{"formula": "amorphous SiO₂ with 4.1 F atoms/nm²", "case": "C atom (bonded to 3 H and C) of intact adsorbed BuPO3H2, coverage 0.69 per nm²", "xc": "HSE06 ΔSCF on r²SCAN+rVV10 geometries", "remark": "its lab check passed, but had no case like this; one small patch, and a learned potential made the glass; the surface is metastable, as it has a lower form", "core-level C 1s binding energy (from the vacuum level of the adsorbate-free surface, calibrated to one measured line) [eV]": 290.64}
{"formula": "surface-hydroxylated (0001) α-Al₂O₃ (areal density of bridging OH = 15.3 nm⁻²)", "case": "C atom (bonded to 3 H and C) of intact adsorbed AlH3(NEtMe2), coverage 0.73 per nm²", "xc": "HSE06 ΔSCF on r²SCAN+rVV10 geometries", "remark": "its lab check passed, but had no case like this", "core-level C 1s binding energy (from the vacuum level of the adsorbate-free surface, calibrated to one measured line) [eV]": 289.94}